{"formula": "W₂SnS₅Se", "case": "2D form", "xc": "r2SCAN+rVV10", "remark": "doubtful", "ionization energy [eV]": 5.8}
{"formula": "Cu₃GaN (copper gallium nitride)", "sg": "Pm3̄m", "case": "external pressure of 5 GPa", "xc": "PBE", "volume per atom [A^3/atom]": 12}
{"formula": "As2SeTe2", "case": "sheet", "xc": "PBEsol", "lowest optical phonon frequency at Γ (imaginary shown as negative) [cm^-1]": 53.82}
{"formula": "alpha-Mg₃Sb₂", "case": "-1% equibiaxial strain in (112̄0)", "xc": "r²SCAN", "lowest optical phonon frequency at Γ (imaginary shown as negative) [cm^-1]": 78.19}